the aqueous cleavage of the Si-O bond of Si(OH)3-OSi(CH3)3 (a cluster model of a silylated oxide or low-k film) by F⁻, 3 further explicit waters, etchant at 1 mol/L, associative path / r²SCAN-D4/SMD//B3LYP-D4 (remark: this method missed its lab check) / Gibbs energy barrier at 25 °C (largest rise from the reactants or any minimum reached first) 63.7 kJ/mol / log10 of the Eyring rate per bond in s⁻¹ (25 °C, 1 mol/L of etchant) 1.6
4H-SiC, Si-C pair (Si_{C}–C_{i}), 4H polytype, charge +1, spin 1/2, on the quasi-cubic site of C, about Cs symmetry, nucleus: Si with 1 C at 1.90 Å and 4 Si at 2.18 to 2.33 Å, part of the defect, 1.9 Å from the atom with the most spin / DFT-HSE06 (remark: this charge is never the stable one; the isotropic part lacks core polarization) / principal ²⁹Si hyperfine value (smallest in size) 19.3 MHz / principal ²⁹Si hyperfine value (middle in size) 26.1 MHz / principal ²⁹Si hyperfine value (largest in size) 28.1 MHz
Pt (Fm-3m), substitutional Ni (Pt site) at the 1/2⟨110⟩ dislocation of 60° character, b = 1/2⟨110⟩, line direction ⟨110⟩, slip plane (111), defect spacing of 8.3 Å along the line / DFT-PBEsol (remark: the same calculation in r2SCAN missed its lab check in other metals) / binding energy to the dislocation (positive if they attract) 0.12 eV
amorphous-phase GeS2, reaction Ge-S + HCl → Ge-Cl + H-S of one molecule with one Ge-S bond, breaking one 2.35 Å bond, chosen for its low saddle-point energy, between an attacked Ge with 2 S ligands and a leaving S linking 2 Ge at an angle of 83° / r²SCAN+rVV10 (remark: barely checked against measurements; a learned potential made the glass; probably about 0.2 eV too low, to judge by coupled cluster on molecules; the attacked bond doesn't fully break) / transition-state energy (relative to the free gas and the empty glass) -0.12 eV
otherwise H-passivated C(110) diamond surface, reaction C2H4(g) → C2H4* (addition to dangling bonds; one C atom bonds to each site) at two top atoms that face each other across a trough (bare C and bare C), lateral cell area of 1.07 nm² / r²SCAN+rVV10 (remark: this method missed its lab check on barriers) / activation barrier (from the adsorbed state) 0.33 eV / transition-state energy (relative to the separated reactants) 0.15 eV / reverse barrier 3.70 eV / overall barrier (largest rise from any state to a later one) 0.33 eV
bare Mo(110) surface, ordered monolayer of the carboxylic acid C12H22O2 (R-COOH → RCOO* + ½ H2, R = undec-10-enyl), grafting density 3.58 molecules/nm², 1 per simulation cell / optB88-vdW on rev-vdW-DF2 geometries (remark: not checked against measurements; a carboxylate has bent over, and binds through its carbon too) / reaction energy per molecule (from the uncoated surface and the gas, negative if favourable) -3.52 eV
amorphous indium zinc oxide with an atomic In:Zn ratio of 1:2, Zn atom (bonded to 4 O; 2.60 Å from the defect) at an O vacancy holding two H (charge 0; as two H on metals; the missing O was bonded to 1 In and 3 Zn; nearest metals Zn at 1.8 Å, In at 1.8 Å, Zn at 2.2 Å, Zn at 2.7 Å and In at 3.2 Å) / DFT-r2SCAN (remark: such values missed their lab check; a learned potential made the glass) / quadrupole coupling C_Q of ⁶⁷Zn -14.5 MHz / field-gradient asymmetry η 0.68
the aqueous cleavage of the Si-Si bond of SiF-Si at a corner of a ten-atom cage cut from silicon and capped with H, as on a (111) face (a cluster model of silicon) by water (helped by H3PO4), 3 further explicit waters, etchant at 1 mol/L, an alternative to the lowest path found, associative path / ωB97M-V/C-PCM//B3LYP-D4 (remark: this method missed its lab check; rough, as a constrained structure stands in for a saddle) / Gibbs energy barrier at 25 °C (largest rise from the reactants or any minimum reached first) 113.5 kJ/mol